compound & system & theory & remark & result \\
\hline
monoclinic HfO$_{2}$ & Ag on the Hf site, M$_{tot}$ = 1 μ_B at q = -2, M$_{tot}$ = 0 μ_B at q = -3 & HSE06 & the host also self-traps holes; such values missed their lab check & emission width at 0 K (hole capture at charge -3) 0.43 eV \\
Si-I & Sb–vacancy defect pair (Sb$_{Si}$–Vac$_{Si}$), M$_{tot}$ = 0 μ_B at q = +1, M$_{tot}$ = 1 μ_B at q = 0 & HSE06 & the spin is unsure; such values missed their lab check & emission width at 0 K (electron capture at charge +1) 0.12 eV \\